DFT results

MgCdC2S6 (space group R-3, No. 148), -0.5% equibiaxial strain in (0001) by revTPSS -> electron effective mass 0.51 m₀
GeSi2O6 (space group C2, No. 5), +0.5% equibiaxial strain in (001) by DFT-PBEsol -> electron effective mass 0.52 m₀
GeSi5N8 (space group Pm, No. 6), uniaxially strained by +3% along [010], zero transverse strain by DFT-PBE -> electron effective mass 0.46 m₀
wurtzite GaP (space group P63mc) by DFT-PBEsol -> electron effective mass 0.17 m₀; vs experiment: GaP (F-43m): electron mass = 0.25 m_e (n-type, cyclotron mass, B along [100], pulsed-field cyclotron resonance)
Mg5S2Se2Te (space group Imm2, No. 44) by DFT-PBEsol -> electron effective mass 0.20 m₀
BiAgRbCsCl6 (space group F-43m, No. 216) by TPSS -> electron effective mass 0.38 m₀
Hg2Mn3O8 (space group C2/m) by DFT-PBEsol -> electron effective mass 1.35 m₀
NaLuS2 (space group R-3m) by DFT (r2SCAN) -> electron effective mass 0.50 m₀
AlScN2 (space group R-3m, No. 166), +2.4% equibiaxial strain in (10-10) by DFT-PBE (remark: doubtful) -> electron effective mass 0.40 m₀
YKF4 (space group R-3m, No. 166) by LDA (VWN) -> electron effective mass 0.55 m₀
NbAlO4 (space group Cmmm, No. 65) by DFT (LDA) -> electron effective mass 0.85 m₀
ZrHfSi2N4O2 (space group P1, No. 1) by DFT-PBE -> electron effective mass 1.23 m₀
Sn3HfO8 (space group C222, No. 21) by mBJ -> electron effective mass 0.42 m₀
Hf2ZrTiO8 (space group Cm), -3% biaxial strain in the (010) plane by DFT-PBEsol -> electron effective mass 0.85 m₀
ZrHf3O8 (space group P-4m2, No. 115) by WC -> electron effective mass 0.87 m₀
TaO2H (space group P4/mmm), on the lattice of TaO2F by DFT-PBEsol -> electron effective mass 0.50 m₀